DFT results

At the PET-OMat-S (machine-learned potential) level, Co₄Ag₃In₃Sn₂ (space group R3m) (remark: not the ground state; without LO-TO splitting) shows a highest-frequency Γ mode without LO–TO splitting of 215 cm^-1.
At the r2SCAN level, Ir₂Pt₇ (space group P3̄1m) shows a cell volume per atom of 15.0 A^3/atom.
According to r2SCAN, Fe7Pd (space group I4/mmm) has an electronic DOS in a window of about ±0.2 eV centered on the Fermi energy of 0.423 states/eV per atom, a spin polarization near the Fermi level of -39.33 %, a modulus of rigidity (Hill average) of 71.92 GPa, an E_Hill of 190.5 GPa, an elastic modulus C11 of 284.4 GPa and an elastic modulus C12 of 101.4 GPa.
According to HSEsol, LuOH (space group F4̄3m) has a calculated smallest valence-to-conduction band gap at the same k-point of 5.464 eV and a direction-averaged hole mass mh (harmonic mean) of 1.395 m0.
According to PET-OMat-S (machine-learned potential), Pb₄ZnS₂Se₃ (space group R3̄m) has a formation energy per atom of -0.51 eV/atom.
According to HISS, Nb3TiC2Sn2 (space group P3m1) has a calculated electronic band gap of 0.00 eV.
At the HSE06 level, YRuPO (space group P4/nmm) (ε_biax = -1% in the (001) plane) shows an electronic DOS in a window of about ±0.2 eV centered on the Fermi energy of 0.182 states/eV per atom.
According to MACE-MPA-0 (machine-learned potential), HfSiGe₂O₈ (space group P1̄) (ordering with P1̄ symmetry, 50% of pairs unlike) has a bulk elastic modulus of 217 GPa.
According to LDA, SnGe₃Se₃Te (space group Amm2) has a lowest zone-center optical phonon frequency (negative if imaginary) of 26.29 cm^-1.
At the HSE06 level, NpS (space group Fm3̄m) (remark: doubtful: the cells may be in different spin or electronic states, so their differences needn't come from the stated change) shows a cell volume per atom of 21.3 A^3/atom.
At the BEEF-vdW level, Mn₄FeRu₃Ni₄Al₄ (space group P4̄3m) (remark: doubtful: it includes the strain energy of another functional's geometry) shows a formation energy per atom of -0.37 eV/atom.
According to BEEF-vdW, LaAgPb₂Al (space group I4̄m2) has a formation energy per atom of -0.10 eV/atom.